| formula | system | functional | remark | minimum S-Hf distance between adsorbate S and surface Hf [Å] | length of the shortest S-H···O H-bond, measured from the adsorbate H atom to the acceptor [Å] | largest S-H bond length change, adsorbed minus free molecule [Å] |
|---|---|---|---|---|---|---|
| EtSH adsorbed on bare monoclinic HfO2(001) | coverage 0.95 per nm², intact | r2SCAN+rVV10 | the surface is metastable, as it has a lower form; at best metastable, as a reacted form is lower in r2SCAN+rVV10 | 2.72 | 1.98 | 0.024 |